bare W(110) surface, reaction Hf(NMe2)4 → Hf(NMe2)3* + NMe2* (Hf(NMe2)4 = tetrakis(dimethylamido)hafnium) at a full inhibitor layer of butylsilane (bound by SiH3(nBu) → SiC4H11* + ½ H2; 4.7 per nm²), 1.48 nm² slab cell, gas phase at 10 Pa; transition-state theory on optB88-vdW//r²SCAN+rVV10 (remark: not checked against measurements; from a constrained structure, not a true saddle; with estimated vibrations); base-10 logarithm of the unimolecular rate constant from the adsorbed state in s⁻¹ at 250 °C: -50.9
amorphous HfO2 with 6.7 OH per nm², reaction [C6H6N]* + ZnEt2 → Et* + [C6H6N]ZnEt (ZnEt2 = diethylzinc) at a full inhibitor layer of aniline (bound by aniline + OH* → C6H6N* + H2O; 4.2 per nm²), less one molecule per cell,, 1.19 nm² cell, gas at 10 Pa; transition-state theory on rev-vdW-DF2//r²SCAN+rVV10 (remark: not checked against measurements; no saddle was found; one patch of a glass that a learned potential made; the products lie above the transition state; with estimated vibrations); log10 of the net rate per site in s⁻¹ at 150 °C, for this reaction in the absence of competing ones: -10.4; log10 of the net rate per site in s⁻¹ at 250 °C, for this reaction in the absence of competing ones: -7.6; log10 of the net rate per site in s⁻¹ at 350 °C, for this reaction in the absence of competing ones: -5.8